Computed values

According to r2SCAN+U, PbMnO3 (R3) has a mass density of 7.77 g cm⁻³. At the DFT (PBE) level, LiCrSe2 (Fd-3m) shows a calculated lowest direct bandgap of 0.92 eV. According to DFT (PBE), BaYbY2O5 (Cmcm) has a volume per atom of 15.7 A^3/atom. According to DFT (PBE), MnIrGa (P3m1) has a volume per atom of 13.8 A^3/atom.